DFT results

Compound	Symmetry	Theory	DOS within ~0.4 eV of EF [states/eV per atom]
CuInW₂Se₈ (copper indium tungsten selenide)	C2/c	PBEsol	0.443